DFT results

crystal, space group, case, functional, calculated band gap [eV], measured
BaTa2O6, "P-31m, no. 162", biaxially strained by +3% in the (11-20) plane, HISS, 6.69, unstrained BaTa2O6 (orthorhombic): band gap = 4.1 eV